DSH gives Ag₂HfCl₆ (R3̄) a computed smallest direct gap of 6.109 eV.